## Ruddlesden-Popper Ba2TiO4, stress-free, space group Cmcm, the ideal Ruddlesden-Popper cell's axes a ≤ b
PBEsol on r²SCAN+rVV10 geometries results
remark: not checked against measurements; functionals give different space groups
mean Born effective charge Z*aa of Ba: 2.69 e
bb component of the Born effective charge tensor averaged over Ba sites: 2.69 e
Born effective charge along c averaged over all Ba ions: 2.88 e
mean Born effective charge Z*aa of Ti: 6.45 e
bb component of the Born effective charge tensor averaged over Ti sites: 6.45 e
Born effective charge along c averaged over all Ti ions: 4.93 e

## Sc/Ta-substituted BaTiO3 in the perovskite structure (1 Ti-site Sc and 1 Ti-site Ta per 8 f.u.), lowest arrangement found, stress-free, space group Cm, pseudocubic axes a ≤ b ≤ c
PBEsol on r²SCAN+rVV10 geometries results
remark: not checked against measurements
mean Born effective charge Z*aa of Ba: 2.77 e
bb component of the Born effective charge tensor averaged over Ba sites: 2.77 e
Born effective charge along c averaged over all Ba ions: 2.83 e
mean Born effective charge Z*aa of Ti: 6.16 e
bb component of the Born effective charge tensor averaged over Ti sites: 6.16 e
Born effective charge along c averaged over all Ti ions: 5.64 e

## Zr-doped BaTiO3 perovskite (6 Zr replacing Ti per 8 f.u.), one quasi-random cell, stress-free, space group P4mm, pseudocubic axes a ≤ b ≤ c
PBEsol on r²SCAN+rVV10 geometries results
remark: not checked against measurements; its symmetry isn't settled
mean Born effective charge Z*aa of Ba: 2.74 e
bb component of the Born effective charge tensor averaged over Ba sites: 2.74 e
Born effective charge along c averaged over all Ba ions: 2.78 e
mean Born effective charge Z*aa of Zr: 6.31 e
bb component of the Born effective charge tensor averaged over Zr sites: 6.31 e
Born effective charge along c averaged over all Zr ions: 6.11 e

## Zr-doped BaTiO3 perovskite (3 Zr replacing Ti per 8 f.u.), one quasi-random cell, stress-free, space group Cm, pseudocubic axes a ≤ b ≤ c
PBEsol on r²SCAN+rVV10 geometries results
remark: not checked against measurements
mean Born effective charge Z*aa of Ba: 2.75 e
bb component of the Born effective charge tensor averaged over Ba sites: 2.79 e
Born effective charge along c averaged over all Ba ions: 2.79 e
mean Born effective charge Z*aa of Zr: 6.59 e
bb component of the Born effective charge tensor averaged over Zr sites: 6.41 e
Born effective charge along c averaged over all Zr ions: 6.41 e

## Zr-doped BaTiO3 perovskite (7 Zr replacing Ti per 8 f.u.), one quasi-random cell, stress-free, space group P1, pseudocubic axes a ≤ b ≤ c
PBEsol on r²SCAN+rVV10 geometries results
remark: not checked against measurements; its symmetry isn't settled
mean Born effective charge Z*aa of Ba: 2.75 e
bb component of the Born effective charge tensor averaged over Ba sites: 2.75 e
Born effective charge along c averaged over all Ba ions: 2.75 e
mean Born effective charge Z*aa of Zr: 6.19 e
bb component of the Born effective charge tensor averaged over Zr sites: 6.19 e
Born effective charge along c averaged over all Zr ions: 6.20 e